Computed values

ring-opening step cyclo[C(CHC)CHCHCHCH]* -> CHCHC(CHC)CHCH* on the Ni(111) surface by harmonic transition-state theory on rev-vdW-DF2 (remark: this method missed its lab check on barriers) -> log10 of the forward rate constant in s⁻¹ (200 °C) 3.1, log10 of the forward rate constant in s⁻¹ (300 °C) 4.8, log10 of the forward rate constant in s⁻¹ (400 °C) 6.0, log10 of the backward rate constant in s⁻¹ (300 °C) 10.6